Within sX-LDA, Zr3TiSe8 (Cmmm) (+3% uniaxial strain along [010]) is found to have a calculated smallest direct gap of 0.306 eV.